- Heusler Ru2ZrSn: DFT-r2SCAN formation energy from the elements -0.7 eV per atom
- RbCrVO3F3 (Pnma): r2SCAN+U formation energy from the elements -2.7 eV per atom
- CuPN2 (I-4m2): DFT-r2SCAN formation energy from the elements -0.1 eV per atom
- BaSrScGaO5 (C2): DFT-r2SCAN formation energy from the elements -3.0 eV per atom
- Sr4HgAl6O14 (P42/mnm): DFT-r2SCAN formation energy from the elements -3.1 eV per atom
- AcZnIn (P63mc): r2SCAN+rVV10 formation energy from the elements -0.5 eV per atom
- Rb4Hf4Ge3O16 (P1): r2SCANh formation energy from the elements -2.7 eV per atom
- Mn2Ti3GeO12 (C2/m): r2SCAN+U formation energy from the elements -2.6 eV per atom